DFT results

An In atom (bonded to 5 O; to 6 O without the defect; 2.21 Å from the defect) at an O vacancy (charge 0; the missing O was bonded to 1 In and 3 Zn; nearest metals Zn at 1.7 Å, Zn at 1.9 Å, In at 2.2 Å, Zn at 2.4 Å and Zn at 3.1 Å) in In-Zn-O in the amorphous phase (In:Zn at. ratio 1:3) was studied in r²SCAN (remark: such values missed their lab check, which had only other elements; a learned potential made the glass; it may ionize in a larger cell), where its ¹¹⁵In quadrupolar coupling constant C_Q equals 219 MHz and its asymmetry parameter of the nuclear quadrupole interaction equals 0.16.

Within GGA-PBEsol, As on Al's site in alpha-Al2O3 (R-3c) (charge -2, As relaxed off the site) is found to have an As–O distance for the 3 nearest O atoms among the neighbors of As and of its initial site of 2.00 angstrom, an As–O bond-stretching force constant k (3 closest O among the neighbours of As and of its original site) of 7.3 eV/Å², a length of the 4th to 6th shortest As···O contacts among O atoms neighboring As or its site before relaxation of 2.77 angstrom and an As–O bond-stretching force constant (4th to 6th closest O atoms among the neighbours of As and of its original site) of 1.5 eV/Å².

4H-SiC:B (P63mc, 0.781% of Si sites, [B] = 3.8×10²⁰ cm⁻³) (periodic supercell, dopant charge state q = 0, h site next to 4 C, undoped r2SCAN cell parameters, site point group 3m, SOC not included) was studied in LAK on r2SCAN geometries (remark: the same calculation in HSE06 missed its lab check; another form is close in energy, and other methods may prefer it), where its optical m* for p-type carriers equals 1.15 m_0 and its bare plasma energy equals 0.672 eV.

Within r²SCAN, an O atom (bonded to 3 Ga; 3.14 Å from the defect) at an O vacancy (charge +2; the missing O was bonded to 4 Ga; nearest metals Ga at 1.9 Å, Ga at 2.1 Å, Ga at 2.4 Å, Ga at 2.6 Å and Ga at 3.1 Å) in am-Ga2O3 (remark: such values missed their lab check; a learned potential made the glass) is found to have an oxygen-17 quadrupolar coupling C_Q of 5.36 MHz and an asymmetry parameter of the nuclear quadrupole interaction of 0.80.

the aqueous equilibrium [Ir(NH3)2(H2O)4]³⁺ + NH3 ⇌ [Ir(NH3)3(H2O)3]³⁺ + H2O was studied in LC-ωPBE-D3(BJ)/SMD//B3LYP-D4 with no outer waters (remark: the same calculation in ωB97M-V/SMD missed its lab check; the method's mean absolute error on like measurements is 8.8 log units), where its log10 of the stability constant at 25 °C equals 14.8.

Within PBE0-D3(BJ)/SMD//B3LYP-D4 with no outer waters, the aqueous conversion of [In(C6H12NO4)(H2O)3]²⁺ (capped octahedral, singlet, ligand bound by 2 alcohol OH, 1 amine N and 1 carboxyl O, protonated at coordinated alcohol O ×2) to [In(C6H12NO4)(H2O)2]²⁺ (octahedral, singlet, ligand bound by 2 alcohol OH, 1 amine N and 1 carboxyl O, protonated at coordinated alcohol O ×2) (balanced by liquid water; ligand, in any protonation state: bicinate) (remark: not checked against measurements) is found to have a standard Gibbs energy change (ΔG°, 25 °C) of 9.4 kJ/mol.

Within harmonic transition-state theory on RPBE//rev-vdW-DF2, the reaction Ru(cymene)(chd)* + O* → Ru(cyclo[C(CH(CH2)(CH3))CHCHC(CH3)CHCH])(chd)* + OH* on Ru(10-15) (chd: 1,3-cyclohexadiene, cymene: p-cymene) (remark: close to its periodic image, so may depend on the cell's size; the barrier may be far too high, as the path may not begin at the reactant's lowest pose) is found to have a log10 of the site-normalized forward rate constant in s⁻¹ at unit coverages, 200 °C of -9.6, a log10 of the site-normalized forward rate constant in s⁻¹ at unit coverages, 300 °C of -5.7, a log10 of the site-normalized forward rate constant in s⁻¹ at unit coverages, 400 °C of -2.9 and a common logarithm of the rate constant of the back reaction in s⁻¹ per site, at 300 °C and unit coverages of -0.2.

rocksalt MgO with 4 Mg replaced by Be in a supercell of 16 formula units (single SQS, (111) film coherently strained to NbN, space group P1) was studied in r2SCAN+rVV10 (remark: not checked against measurements; the rock-salt cell is probably only metastable; the rock-salt cell is far from its ideal form; for one orientation of the dopants), where its mean bond distance around Be equals 1.675 angstrom, its shortest Be bond length equals 1.572 angstrom, its effective coordination number (ECoN) of Be equals 3.6, its maximum Be displacement from the ideal position equals 1.14 angstrom, its mean bond distance around Mg equals 1.980 angstrom and its shortest Mg bond length equals 1.899 angstrom.

Within r2SCAN+rVV10, the reaction [C11H19O2]* + Hf(NMe2)4 → NMe2* + [C11H19O2]Hf(NMe2)3* (Hf(NMe2)4 = tetrakis(dimethylamido)hafnium) at a full inhibitor layer of 2,2,6,6-tetramethyl-3,5-heptanedione (enol) (bound by Hthd + OH* → C11H19O2* + H2O; 1.4 per nm²), less one molecule per cell, on a-SiO2 (4.1 OH/nm²) (surface cell area 1.45 nm²) (remark: not checked against measurements; from a constrained structure, not a true saddle; one patch of a glass that a learned potential made; the slab has a lower form) is found to have a ΔETS (vs. separated reactants) of 0.79 eV and an ETS − EIS, with the adsorbed state as initial state (IS) of 1.98 eV.

Within PBEsol on rescaled r2SCAN geometries, interstitial P in Ir (Fm-3m) (most stable site, P next to 6 Ir, P taken from P2 gas) (remark: not checked against measurements; the small cell strains the interstitial, raising its energy) is found to have an energy of solution ΔE_sol (ZPE not included) of 2.36 eV and a solution energy with zero-point vibrational energy (ZPVE) evaluated at the r2SCAN level of 2.43 eV.

An O atom (bonded to 2 In and 1 Ga; 3.52 Å from the defect) at an O vacancy (charge 0; the missing O was bonded to 2 In and 1 Ga; nearest metals Ga at 1.6 Å, In at 1.9 Å, In at 2.4 Å, Ga at 3.0 Å and Ga at 3.4 Å) in In-Ga-O in the amorphous phase (In:Ga at. ratio 1:2) was studied in LAK on r2SCAN geometries (remark: such values missed their lab check; a learned potential made the glass), where its oxygen-17 quadrupolar coupling C_Q equals 4.43 MHz.

MoBr4 adsorbed on Mo(110) precovered with 23.2 B per nm² (1.12 nm² cell) was studied in rev-vdW-DF2, where its net Bader charge of the adsorbate equals 0.14 e, its work function change upon adsorption, ΔΦ equals -0.52 eV and its ω_max of the adsorbate (harmonic) equals 315 cm^-1.

Within r2SCAN on r2SCAN+rVV10 geometries, an F atom (in ClF; bonded to Cl; accepting an H bond from O) of reacted ClF3 (split into ClF2O (with O from the slab, on In) and F (on In)) on a-InGaZnO4 (6.9 OH/nm²) (coverage 0.86 × 10¹⁴ cm⁻²) (remark: one small patch, and a learned potential made the glass; the surface is metastable, as it has a lower form; other products may be lower; less sure, as electrons probably drifted into a level that the hole pulls down) is found to have a net Bader charge of the core-ionized fluorine atom, core-hole charge included of 0.06 e and a Bader electron gain ΔN of the adsorbate in response to core ionization (overestimates the transferred charge) of 0.34.

Within r²SCAN, Ca-Ta co-doped h-BN-like AlN (8.33% Ca, 4.17% Ta of cation sites), constrained to be planar (stress-free, Al42Ca4Ta2N48 SQS supercell, one configuration) (remark: not checked against measurements) is found to have an a-axis lattice constant of 3.366 angstrom and a lattice constant c of 4.236 angstrom.

An O atom (bonded to 1 In, 2 Ga and 1 Zn; to 1 In and 2 Ga without the defect; 3.68 Å from the defect) at interstitial H (charge -1; as a hydroxyl; nearest metals Ga at 2.4 Å, Zn at 2.6 Å, Zn at 2.8 Å, In at 2.9 Å and Ga at 3.0 Å) in In-Ga-Zn oxide (amorphous, 4:2:3 metal atomic ratio) was studied in r²SCAN (remark: not checked against measurements; a learned potential made the glass; metals trap two of the electrons, and in HSE06 such forms are almost never as stable as charge +1; without the cell's charged background, about 0.2 eV higher per unit of positive charge; with the core hole its sign may differ), where its initial-state ΔBE(O 1s) vs. the O mean in the defect-free film equals 0.04 eV and its change in the atom's initial-state O 1s binding energy on introducing the defect equals 0.44 eV.

Within HSE, an O vacancy with added 2 H near the interface of amorphous Al2O3 on amorphous InGa3Zn2O8 (5.2 Å into the amorphous Al2O3 from interface 1) (remark: one site in one model; this method missed its lab check) is found to have a Fermi contact coupling of 1H at the atom carrying the most spin, charge state +1 of 1214.2 MHz.

Interstitial Zn in wurtzite GaN (P63mc) was studied in r²SCAN, where its closest zinc–nitrogen distance, charge state +2 equals 2.00 angstrom and its closest zinc–nitrogen distance, charge state 0 equals 1.98 angstrom.

Within r2SCAN ΔSCF on HSE06 geometries, a Si atom (bonded to 3 O at 1.60 to 1.62 Å and 1 N at 1.72 Å; 0.9 Å into the amorphous SiO2 from the interface) in a stack of nitrided SiO2/Si(110) (remark: atoms' shifts narrowly missed their lab check; one small model of the interface; the frozen core made Si's shifts 12% too large in test molecules; includes this model's interface dipole) is found to have a Si 2p core-level shift with respect to the mean binding energy in the silicon interior of 3.01 eV.

Within r²SCAN, monoclinic β-Ga2O3 (C2/m) with 8.33% of the Ga atoms replaced by Lu (3.2×10²¹ cm⁻³) (dopants: neutral and periodic, site neighbors: 6 O, lattice: undoped r2SCAN, SOC: off) (remark: not checked against measurements) is found to have a number of mobile carriers per dopant in the bands of the host of 0.00.

The reaction O-[C4H12NSi]* + MoO2Cl2 → O-MoOCl2(O[C4H12NSi])* at a full inhibitor layer of bis(dimethylamino)dimethylsilane (bound by SiMe2(NMe2)2 + H* → SiC4H12N* + C2H7N; 2.0 per nm²), less one molecule per cell, on amorphous TiO2 with 4.1 OH per nm² (1.46 nm² cell) was studied in rev-vdW-DF2//r2SCAN+rVV10 (remark: not checked against measurements; one patch of a glass that a learned potential made), where its ΔETS (vs. separated reactants) equals 0.01 eV, its ETS − EIS, with the adsorbed state as initial state (IS) equals 0.84 eV and its reaction energy from the separated reactants to the adsorbed products equals -0.95 eV.

Within r²SCAN, the Si (211) surface (Fd-3m) (18.9 Å slab, a cut that shares one atomic plane's atoms between the two sides, reconstructed in a cell of 3.85 × 18.84 Å, for the Si atom 0.47 Å below the outermost atom) (remark: may depend on the slab's thickness; the slab may have begun to change phase, so it may depend on the thickness) is found to have a Bader charge of 0.07 e, a nearest-neighbour Si-Si distance of 2.352 angstrom and a local magnetic moment of 0.24 μ_B.

C (Fd-3m) (in tension along [111], other stresses relaxed) was studied in r²SCAN, where its length of the most stretched C–C bond at 0% tensile strain equals 1.541 angstrom, its length of the most stretched C–C bond at 1% tensile strain equals 1.556 angstrom, its length of the most stretched C–C bond at 2.5% tensile strain equals 1.579 angstrom, its length of the most stretched C–C bond at 5% tensile strain equals 1.622 angstrom, its length of the most stretched C–C bond at 7.5% tensile strain equals 1.671 angstrom and its length of the most stretched C–C bond at 10% tensile strain equals 1.725 angstrom.

A vacancy of Sr next to interstitial H in tetragonal SrTiO3 (I4/mcm) (charge 0, spin 1/2, about C1 symmetry, nucleus: H with 1 O at 0.97 Å, part of the defect, 3.6 Å from the atom with the most spin) was studied in HSE (remark: this charge is never the stable one; some of the distortion may be the host's own), where its ¹H principal hyperfine coupling constant (smallest in magnitude) equals -1.42 MHz, its ¹H principal hyperfine coupling constant (intermediate in magnitude) equals -1.53 MHz and its largest-magnitude eigenvalue of A(¹H) equals 2.96 MHz.

gaseous GeMe(OMe) (name: methoxo(methyl)germanium) was studied in ωB97M-V//ωB97X-D3(BJ) (remark: not checked against measurements), where its vertical ionisation energy (VIE) equals 8.61 eV, its IP_ad equals 8.25 eV, its vertical EA equals 0.12 eV, its EA (adiabatic) equals 0.33 eV and its vertical photodetachment energy of the anion equals 0.47 eV.